First-principles data

Within r²SCAN, La₂Ni₂Ge (Immm) is found to have a real part of the dielectric function at 633 nm of 4.4 and an Im(ε) at 633 nm of 22. Ti₂RuPt (Cmcm) was studied in r²SCAN, where its real part of the dielectric function at 633 nm equals 5.1 and its Im(ε) at 633 nm equals 24. La₂Zn₄InSi₃ (P-4m2) was studied in r²SCAN, where its real part of the dielectric function at 633 nm equals 1.8 and its Im(ε) at 633 nm equals 25. La₅Ag₃ (P6₃/mcm) was studied in r²SCAN, where its real part of the dielectric function at 633 nm equals -12 and its Im(ε) at 633 nm equals 16. Hf2N (P-3m1) was studied in r²SCAN, where its real part of the dielectric function at 633 nm equals 5.8 and its Im(ε) at 633 nm equals 12. ScRuGe (Pnma) was studied in r²SCAN, where its real part of the dielectric function at 633 nm equals 4.3 and its Im(ε) at 633 nm equals 19. Ti2V2Ru (I4/mmm) was studied in r²SCAN, where its real part of the dielectric function at 633 nm equals 8.2 and its Im(ε) at 633 nm equals 29. La₂CoZnIn (P4/mmm) was studied in r²SCAN, where its real part of the dielectric function at 633 nm equals -5.0 and its Im(ε) at 633 nm equals 16.